{"compound": "bare copper(111) versus amorphous SiO2, OH coverage 4.1 nm⁻²", "system": "initial uptake of dichlorobis(cyclopentadienyl)hafnium after the inhibitor butanethiol (100 Pa; a layer with a one-molecule gap in each cell wherever it stays), precursor gas at 10 Pa", "method": "transition-state theory on optB88-vdW//r2SCAN+rVV10 (no better than guessing on published processes)", "remark": "r2SCAN+rVV10 missed its lab check on sticking probabilities; first steps on ideal surfaces, not a film's selectivity; one patch of a glass that a learned potential made; the limits are for a further step that takes 1 s or no time; the reference surface relaxed to a lower form; the slab has a lower form; this approach missed its lab check on selectivity; uptake on Cu(111) is rough; uptake on SiO2 may be too low", "lower bound on the uptake rate on Cu(111) relative to that on SiO2 at 150 °C, as log10": -26.7, "lower bound on the uptake rate on Cu(111) relative to that on SiO2 at 250 °C, as log10": -22.7, "maximum log10 ratio of uptake rates, Cu(111) over SiO2, at 150 °C (upper bound)": -22.1, "maximum log10 ratio of uptake rates, Cu(111) over SiO2, at 250 °C (upper bound)": -17.5}